Simulation summary

The band of the symmetric Mo-Cl stretch of Cl bonded to Mo (one mode per cell) at the reacting site before the step O-MoCl4* + N2H4 → O-MoCl3(NHNH2)* + HCl (earlier: MoCl5 binds at O-H and loses Cl as HCl) on low-cristobalite SiO$_{2}$(101) (single-silanol coverage: 4.9 nm⁻²) (1.6 nm² per periodic cell) was studied in rev-vdW-DF2 (remark: such values missed their lab check in r2SCAN+rVV10), where its harmonic wavenumber equals 391 cm-1.